Computed values

ωB97X-D3(BJ) run on product complex of the gas-phase protolysis MnCp2 + CH3SH → Mn(CH3S)Cp + CpH, sextet finished: Hirshfeld fragment charge (first reactant) = 0.23 e, α minus β electron population on the first reactant's atoms = 4.87